Compound & Symmetry & System & Functional & Remark & Result \\
\hline
pyrite-type PtO$_2$(001) & - & 7.4 Å film & HSE06 hybrid DFT & - & conduction band minimum below the vacuum level 6.50 eV \\
La6Pd9Au3SiSb11 & C222 & - & mBEEF & - & D(E) averaged from about 0.4 eV below to about 0.4 eV above E$_F$ 0.368 states/eV per atom \\
Mn-Fe-Pt-Ni compound Mn$_2$Fe$_3$Pt$_2$Ni$_3$ & P4mm & (110) slab, 3.7 Å film & HSEsol & not the ground state & magnetic moment per atom 2.24 μ_B/atom \\
molybdenum iridium boride Mo$_2$Ir$_3$B$_5$ & Imm2 & neutral boron vacancy (V$_{\mathrm{B}}$) (site 3 of 3), 50-atom cell, from the pure elements & GGA-PBEsol & - & formation energy 2.51 eV \\
cobalt nickel indium antimonide CoNiInSb & P2$_1$ & - & r²SCAN+rVV10 & - & V/N 15.5 Å3/atom \\
Y6C3Se2 & C2/m & neutral B interstitial, 33-atom cell & GGA-PBEsol & - & D(E) averaged from about 0.4 eV below to about 0.4 eV above E$_F$ 0.445 states/eV per atom \\
Hf1 Se6 Te2 Zr3 & P3m1 & neutral tellurium self-interstitial (Te$_{\mathrm{i}}$), 36-atom cell & r²SCAN+D3(BJ) & - & maximum displacement of a host atom from its unrelaxed position 0.604 Å \\
titanite-type CaGe2O5 & C2/c & - & mBEEF & - & computed widest gap in the density of states around E$_F$ 3.381 eV; computed energy of the lowest unoccupied state relative to the highest occupied state 3.381 eV \\